First-principles data

## Al2BiGaO6 (R3, No. 146), 2/2 superlattice
B3PW91 results
calculated VBM–CBM gap: 4.0 eV

## Nb2LuYO8 (C2, No. 5), 1/1 superlattice
MACE-MPA-0+D3(BJ) (machine-learned potential) results
Voigt–Reuss–Hill shear modulus: 67.17 GPa
VRH-averaged elastic modulus E: 175.7 GPa
frequency of the highest optical mode at Γ in the computed cell: 789.1 cm⁻¹
Poisson's ratio ν_H in the Hill approximation: 0.308
isotropic aggregate V_P: 6.091 km/s
transverse wave speed c_T in a polycrystalline solid: 3.208 km/s

## Ba2PtCuBi2 (P-6m2)
PET-MAD-S 1.6 (machine-learned potential) results
Voigt–Reuss–Hill shear modulus: 22.96 GPa
VRH-averaged elastic modulus E: 59.65 GPa
elastic constant C11: 92.54 GPa
elastic constant C12: 51.86 GPa
elastic constant C13: 26.40 GPa
elastic constant C33: 66.41 GPa

## GaCuAgSc (F-43m, No. 216)
DFT-HSE06 results
density of states N(E) averaged over approximately E_F ± 0.4 eV: 0.278 states/eV per atom
Voigt–Reuss–Hill shear modulus: 28.22 GPa
VRH-averaged elastic modulus E: 77.47 GPa
elastic constant C11: 116.4 GPa
elastic constant C12: 93.69 GPa
elastic constant C44: 50.99 GPa

## ordered Ta0.5Nb0.5Co4Cu (P-4m2, No. 115), 1/1 superlattice
OFR2 results
remark: doubtful
589 nm reflectivity: 59.89 %
optical constant n at 589 nm: 3.314
optical constant k at λ = 589 nm: 3.799
optical constant n at 193 nm: 0.867
optical constant k at λ = 193 nm: 2.236

## CdMnSe2 (P-6m2, No. 187), 2/2 superlattice
MACE-MPA-0 (machine-learned potential) results
remark: not the ground state
formation enthalpy: -0.4 eV/atom

## NiCuO2 (P-4m2, No. 115), 2/2 superlattice
DFT-HSE06 results
average volume per atom: 10 Å^3/atom

## CuInSeS (Pm), 2 + 2 superlattice
DFT-r2SCAN results
incompressibility: 67 GPa

## MnAsTe2 (R-3m, No. 166), 4/4 superlattice
PBEsol+DMFT results
largest local d moment surviving at long times in the paramagnet: 4.017 μB
maximum short-time (τ = 0) d-shell moment: 4.092 μB

## Zn3NiCe2 (Pmm2, No. 25)
PET-OMat-S (machine-learned potential) results
θ_D from elastic constants: 220.5 K

## HgMgCd4Se4Te2 (Pmm2, No. 25), 1/1 superlattice
PBEsol+D3 results
electron effective mass m*: 0.06 m₀

## orthorhombic NiTiSi (Pnma, No. 62)
DFT-PBEsol results
formation enthalpy: -0.9 eV/atom

## ordered Mg0.5Zn0.5Se (P-42_1m, No. 113), 2/2 superlattice
DFT-PBEsol results
average volume per atom: 25 Å^3/atom

## Cr2WReTa4 (Pmm2, No. 25)
r2SCAN+rVV10 results
density of states N(E) averaged over approximately E_F ± 0.4 eV: 0.716 states/eV per atom

## ZnAlAu (P4/nmm, No. 129), 3/3 superlattice
optPBE-vdW results
density of states N(E) averaged over approximately E_F ± 0.4 eV: 0.348 states/eV per atom

## InGdO3 (P-3m1, No. 164), 2/2 superlattice
PBEsol+SOC results
largest atomic spin magnetic moment: 6.729 μB
largest orbital moment magnitude on any atom: 0.015 μB

## ordered Cd0.5Hg0.5P2 (F222, No. 22)
DFT-PBEsol results
remark: doubtful: the gap is so narrow that the bands may be crossed or inverted
calculated VBM–CBM gap: 0.1 eV

## ScLiS2 (P3m1, No. 156)
DFT-PBEsol results
electron effective mass m*: 0.62 m₀

## SnAlBaH (P3m1, No. 156)
PET-MAD-S 1.6 (machine-learned potential) results
average volume per atom: 24 Å^3/atom

## Co8N (Fm-3m, No. 225)
SevenNet-l3i5 (machine-learned potential) results
average volume per atom: 10 Å^3/atom

## Sn2AuCuU2 (P-6m2, No. 187), 1/1 superlattice
DFT-r2SCAN results
average volume per atom: 21 Å^3/atom

## MoV2Ti (Immm, No. 71)
PET-OMat-S (machine-learned potential) results
average volume per atom: 15 Å^3/atom

## TaMoCoRh (Pmmm)
PET-OMat-S (machine-learned potential) results
Voigt–Reuss–Hill shear modulus: 83.22 GPa
VRH-averaged elastic modulus E: 223.0 GPa
frequency of the highest optical mode at Γ in the computed cell: 235.0 cm⁻¹
Poisson's ratio ν_H in the Hill approximation: 0.340
isotropic aggregate V_P: 5.217 km/s
transverse wave speed c_T in a polycrystalline solid: 2.570 km/s

## In2BPBi2 (I-4m2)
DFT-r2SCAN results
formation enthalpy: 0.3 eV/atom